{"compound": "triclinic PuTlGe2Br8", "space_group": "P-1, #2", "method": "r2SCAN+rVV10", "theoretical band gap [eV]": 1.1}
{"compound": "orthorhombic yttrium ruthenium selenide (Y4RuSe3)", "space_group": "Cmmm, #65", "method": "HSE", "theoretical band gap [eV]": 0.0}
{"compound": "orthorhombic intermetallic La3IrAu", "space_group": "Pnma, #62", "method": "r²SCAN", "theoretical band gap [eV]": 0.0}
{"compound": "Sr10RhRu4O20", "space_group": "I4/m", "method": "HSE", "theoretical band gap [eV]": 0.7}